Computed values

## Fm-3m ScS(100) on Fm-3m NdSb(100)
r2SCAN+rVV10 results
work of interfacial separation: 0.718 J/m^2
minimum interfacial distance: 3.07 Å
work function of ScS minus that of NdSb: -1.14 eV